## clean (0001) facet of Ru, reaction Hf(NMe2)4 → C8H23HfN4* + H* (by C-H scission; Hf(NMe2)4 = tetrakis(dimethylamido)hafnium) at a full inhibitor layer of ethanethiol (bound by EtSH → C2H5S* + ½ H2; 6.3 per nm²), less one molecule per cell,, 1.57 nm² supercell
r2SCAN+rVV10 results
QTAIM charge of the reacting Ru atom at the transition state: 0.05 e
QTAIM charge of the reacting C atom at the transition state: 0.42 e
QTAIM charge of the reacting H atom at the transition state: -0.17 e

## BHN(C(CH3)(NCH(CH3)2))(CH(CH3)2) adsorbed on the Cu(111) surface
rev-vdW-DF2 results
smallest bond length between B of the adsorbate and Cu of the surface: 2.08 Å
smallest bond length between H of the adsorbate and Cu of the surface: 1.69 Å
smallest bond length between N of the adsorbate and Cu of the surface: 2.07 Å
B-H bond length of the adsorbed species: 1.28 Å
B-N bond length of the adsorbed species: 1.46 Å
maximum N–C bond distance in the adsorbate: 1.51 Å

## Si(111) with a single hydrogen atom chemisorbed on each first-layer silicon atom, etch step (*Si)GeHCl2 + HF(g) + H2O(g) → *SiH + GeHCl2F(g) + H2O(g) (HF breaking the last Ge-Si back bond, with H2O as the proton's relay), 1.15 nm² surface cell
RPBE//r2SCAN+rVV10 results
remark: r2SCAN+rVV10 missed its lab check on barriers
activation energy Ea with respect to the adsorbed reactant state: 2.26 eV
relative TS energy (separated reactants = 0): 1.92 eV
activation energy of the reverse reaction starting from the adsorbed products: 2.12 eV

## amorphous Ga2O3, Ga atom (bonded to 4 O; 2.42 Å from the defect) at interstitial H (charge -1; as a hydroxyl; nearest metals Ga at 2.4 Å, Ga at 2.7 Å, Ga at 2.8 Å, Ga at 2.9 Å and Ga at 3.1 Å)
DFT-r2SCAN results
remark: not checked against measurements; a learned potential made the glass; metals trap two of the electrons, and in HSE06 such forms are almost never as stable as charge +1; without the cell's charged background, about 0.2 eV higher per unit of positive charge; with the core hole its sign may differ
Ga 1s XPS binding energy shift (initial-state approximation) referenced to the mean of all Ga sites in the defect-free film: -0.17 eV
initial-state ΔBE(Ga 1s) vs. the same atom without the defect: -0.37 eV

## Si dangling bond backed by two C and one N near the nitrided SiO2/4H-SiC(11-20) interface, 0.6 Å into the 4H-SiC from interface 1, total charge 0, reaction: Si• + NH3 → Si-NH2 + H
RPBE results
remark: one path at one site in one model; the bonds that change differ from those named; not checked against measurements
energy of the reaction-path starting point relative to the neutral dangling bond and NH3 at infinite separation: 0.06 eV
ETS − E(DB⁰) − E(NH3, gas): 1.40 eV
FS energy referenced to the separated reactants, neutral dangling bond and gas-phase NH3: 1.39 eV

## ZrO2:Sm (6.25 cat%) in the monoclinic P21/c phase with compensating V_O on 1.56% of sites, 0 GPa, Zr30Sm2O63 quasirandom supercell, single configuration
DFT (LDA) results
remark: not checked against measurements
short lattice constant of the pseudocubic cell: 5.132 Å
pseudocubic lattice parameter bpc, with apc ≤ bpc ≤ cpc: 5.189 Å
longest pseudocubic axis: 5.279 Å

## an O vacancy near the interface of amorphous HfO2 on amorphous In3GaZn2O8, 2.8 Å into the amorphous In3GaZn2O8 from interface 2, total charge +2, reaction: H in the O vacancy + H on a nearby anion → the vacancy + H2
DFT-HSE06 results
remark: one path at one site in one model; the reactants have a lower arrangement; not checked against measurements
forward energy barrier: 0.65 eV
reaction energy, ΔE: 0.57 eV

## SiH2Cl2* decomposition to SiH2Cl* + Cl* over Ni/Si-terminated NiSi(111) with 2.6 atoms/nm² of predeposited silicon, surface cell area 1.16 nm²
rev-vdW-DF2 results
remark: this method missed its lab check on clean surfaces' barriers; the clean surface's value is doubtful
ΔΔE_TS (covered − clean, each vs. gas phase): 0.61 eV

## threefold-coordinated Si atom bonded to two Ge and one O close to the interface between a HfO2/SiO2 bilayer and Si0.75Ge0.25(001) epitaxially strained to Si, 0.4 Å into the Si0.75Ge0.25 from interface 4, the lower (001) face of Si0.75Ge0.25 against SiO2, total charge 0, reaction: Si• + HCl → Si-Cl + H
DFT-r2SCAN results
remark: one path at one site in one model; the released atom ends up bonded, not free; not checked against measurements
forward energy barrier: 0.82 eV

## α-cristobalite SiO2(101) with 4.9 single silanols per nm², surface O atom (bonded to H and Si, and to Hf of the adsorbate; 0.1 Å below the adsorbate-free surface's top heavy atom) beside the adsorbed product of the step O-Hf(NEtMe)3* + H → O-Hf(NEtMe)2* + HNEtMe (earlier: Hf(NEtMe)4 binds at O-H and loses NEtMe as HNEtMe), coverage 0.61 per nm²
PBEsol ΔSCF on r2SCAN+rVV10 geometries results
remark: its lab check passed, but had no case like this; the product may have lower forms; less sure, as electrons probably drifted into a level that the hole pulls down
oxygen 1s ionisation energy referred to the adsorbate-free surface's vacuum level after calibration against a single measured line: 538.93 eV
O 1s CLS relative to the substrate component: 0.98 eV

## gaseous TiF2, name: titanium difluoride
PBE0-D3(BJ)//ωB97X-D3(BJ) results
remark: the singlet is spin-contaminated, so the true gap is probably about twice this
ΔE_elec(singlet − triplet): 0.42 eV

## a-InGaZnO4 at a low density of 5.24 g/cm³, O atom (bonded to 2 In and 1 Ga; 2.98 Å from the defect) at interstitial H (charge +1; as a hydroxyl; nearest metals In at 2.6 Å, In at 2.7 Å, Ga at 3.0 Å, Ga at 3.1 Å and Zn at 3.1 Å)
DFT-r2SCAN results
remark: such values missed their lab check; a learned potential made the glass
¹⁷O C_Q: 4.90 MHz
EFG asymmetry parameter η: 0.65

## cobalt segregated at the Ru(0001)∥TiN(001) coincidence interface, solute on an Ru site, 1.2 Å from the interface, 1.01 nm²/solute, 16:11 matched surface cells, rotated 4.3°, TiN strained by 3.1%/-0.2%
DFT-r2SCAN results
remark: not checked against measurements; an idealized interface, with no sites tried inside the TiN
segregation energy relative to a substitutional site in bulk Ru (negative = favorable segregation): -0.46 eV

## clean W(110) single-crystal surface, ordered monolayer of the thiol C4H10S (R-SH → RS* + ½ H2, R = butyl)
r2SCAN+rVV10 on rev-vdW-DF2 geometries results
remark: this kind of calculation missed its lab check
most favourable monolayer density in terms of energy per molecule (of 3.54, 4.04 and 4.72): 3.54 molecules/nm²

## gaseous ZrF, name: zirconium monofluoride
r2SCAN-D4//ωB97X-D3(BJ) results
remark: not checked against measurements
vertical photodetachment energy of the anion: 0.93 eV

## Ti2AlC in P63/mmc, B at a vacancy trap on the Al sublattice
r2SCAN+rVV10 on rescaled r2SCAN geometries results
remark: not checked against measurements
log₁₀(N_vac/N_host) for a trapped B fraction of 0.5 at T = 100 °C: -14.7
log₁₀(N_vac/N_host) for a trapped B fraction of 0.5 at T = 400 °C: -8.8
log₁₀(N_vac/N_host) for a trapped B fraction of 0.5 at T = 800 °C: -6.1

## gas-phase dissociative ionization e⁻ + ZnMe(NMe2) → Zn(NMe2)⁺ + CH3 + 2 e⁻
ωB97M-V//ωB97X-D3(BJ) results
remark: not checked against measurements
0 K thermochemical threshold energy: 10.54 eV

## H interstitial in amorphous In-Zn-O (In:Zn = 2:1), structure 2, 168 atoms per cell
DFT-r2SCAN results
remark: a learned potential made the glass; not checked against measurements; the RPA puts such levels lower in energy; the trap may ionise in a larger cell
trap depth below EC of the (+1/-1) level, with the energetically preferred site taken for each charge: -1.14 eV

## MoO2F(ads) → MoO2(ads) + F(ads) on Mo(110) at a C precoverage of 7.1 nm⁻², surface cell area 1.12 nm²
optB88-vdW//rev-vdW-DF2 results
remark: this method puts whole depositions too far uphill; the surface itself rearranges; the layer rearranges into a higher form than its reference, and a lower one may exist; the layer has a lower arrangement that the search missed; the search may have missed a lower arrangement of the layer; may include a further rebuilding of the surface
reaction energy relative to isolated adsorbed species, without coadsorbate interactions: -0.98 eV

## isolated Li⁰–Kr⁰ atom pair, most stable electronic state found within the spin-unrestricted approach
scalar-relativistic r2SCAN results
expectation value of the total spin-squared operator S² at r = 0.8 Å: 0.75
expectation value of the total spin-squared operator S² at r = 0.9 Å: 0.75
expectation value of the total spin-squared operator S² at r = 1 Å: 0.75
expectation value of the total spin-squared operator S² at r = 1.1 Å: 0.75
expectation value of the total spin-squared operator S² at r = 1.2 Å: 0.75
expectation value of the total spin-squared operator S² at r = 1.3 Å: 0.75

## cubic rocksalt (B1) GaN with zinc and hafnium substituting 8.33% and 8.33% of the cations, respectively, 0 GPa, Ga40Zn4Hf4N48 quasirandom supercell, single configuration
DFT (LDA) results
remark: the same calculation in r2SCAN+rVV10 missed its lab check
ΔE vs. wurtzite (B4): 677.8 meV per formula unit

## GaN(10-10), with one F on each top Ga and one H on each top N, etch step *NH + HF(g) → F (on 1 Ga) + *NH-H (HF splitting its H-F bond), 0.99 nm² cell
rev-vdW-DF2//r2SCAN+rVV10 results
remark: not checked against measurements
energy of adsorption before reaction (negative = favourable): -0.51 eV
reaction energy from separated reactants to product: 0.89 eV

## amorphous Si3N4 with 4.3 NH2 and 4.3 NH per 100 Å² of surface, reaction Mo(CO)6 → MoC6O6(NH2)* (in which the surface's Si-N bond parts, with what it took from the surface in brackets) at a full inhibitor layer of butanal (bound by butanal → C4H8O*; 0.9 per nm²), 1.16 nm² supercell
rev-vdW-DF2//r2SCAN+rVV10 results
remark: not checked against measurements; from a constrained structure, not a true saddle; its edge-sharing tetrahedra may be unusually reactive; one patch of a glass that a learned potential made; the slab has a lower form
ETS − E(separated reactants): 0.89 eV
reaction barrier from the adsorbed state: 1.35 eV
ΔE‡ shift of the TS level by the inhibitor (inhibited − uninhibited, best site on each): -0.14 eV

## single Cu adatom on diamond(111), with one H on each top C atom
r2SCAN+rVV10 results
remark: this method missed its lab check on metal adatoms; a lower site between the capping atoms may have been missed
adatom binding energy relative to the free atom (negative = bound): -0.482 eV

## amorphous gallium-zinc oxide (2:1 Ga:Zn), O vacancy holding one H (charge 0; as H on metal; the missing O was bonded to 2 Ga and 1 Zn; nearest metals Ga at 1.8 Å, Ga at 2.1 Å, Zn at 2.4 Å, Ga at 3.6 Å and Ga at 3.6 Å)
DFT-r2SCAN results
remark: not checked against measurements; a learned potential made the glass; it may ionize in a larger cell; this form is never the stable one in HSE06
rms EPR linewidth ΔB_rms (whole pattern, In, Ga and H hyperfine structure): 148.0 mT
overall ESR hyperfine broadening from In, Ga and H nuclei (standard deviation σ, single dominant nucleus excluded): 12.5 mT
spin participation number divided by the number of atoms in the cell (N ≈ 170): 0.024

## the product complex of the gas-phase ligand exchange Mo(CH2CHCH2)Cp(CO)2 + SiH2Cl2 → MoCpCl(CO)2 + SiH2ClCH2CHCH2, singlet
PW6B95-D3(BJ)//ωB97X-D3(BJ) results
remark: not checked against measurements
enthalpy relative to the separated reactants at 298 K: 17.5 kJ mol⁻¹

## decomposition of adsorbed CH2CH to adsorbed CH2 and adsorbed CH on the Ir(211) surface
harmonic transition-state theory on optB88-vdW//rev-vdW-DF2 results
remark: the same calculation in rev-vdW-DF2 missed its lab check on barriers
log10 of the forward rate constant in s⁻¹ at 200 °C: -0.6
log10 of the forward rate constant in s⁻¹ at 300 °C: 1.7
log10 of the forward rate constant in s⁻¹ at 400 °C: 3.3
log10 of the backward rate constant in site⁻¹ s⁻¹ at 300 °C and unit coverages: -0.5

## zinc-blende aluminum phosphide in F-43m, Ta_i center
DFT-HSE06 results
remark: a lower state may be missing; this method missed its lab check
q_max (stable charge states): 2 e
lowest thermodynamically stable charge state: 0.00 e

## non-polar orthorhombic (Pbcn) HfO2 with Si on 6.25% of the cation sites, clamped to the polar phase's (111) plane at +3% biaxial strain, in its own lowest orientation, one quasi-random Hf30Si2O64 cell
r2SCAN+rVV10 results
mean atomic charge of Si from Bader analysis: 3.31 e
mean atomic charge of Hf from Bader analysis: 2.74 e
mean atomic charge of O from Bader analysis: -1.39 e

## C atom adsorbed on the surface of a freestanding 1T-HfS2 monolayer
r2SCAN+rVV10 results
remark: the same atoms are lower as another defect; not checked against measurements
binding energy of the free neutral atom to the sheet (positive if bound): 3.20 eV

## gaseous GeMe(SiH3), name: methyl(silyl)germanium
ωB97M-V//ωB97X-D3(BJ) results
Ge 4p character of the vertically ionized orbital: 51 %
Si 3p character of the vertically ionized orbital: 16 %
Ge 4s character of the vertically ionized orbital: 14 %
H 1s character of the vertically ionized orbital: 10 %
root-mean-square (RMS) radius of the orbital from which the electron is removed in vertical ionization: 1.9 Å

## gas-phase dissociation HfCl3(Me-amd)⁻ → HfCl3 + Me-amd⁻, Me-amd: N,N'-dimethylacetamidinato
ωB97M-V//ωB97X-D3(BJ) results
remark: not checked against measurements
energy change on dissociation at 0 K: 4.01 eV